{"compound": "ScHf2Zr5", "space_group": "I4/mmm", "method": "DFT (r2SCAN)", "permittivity at 633 nm (ε1)": -5.7, "permittivity at 633 nm (ε2)": 17}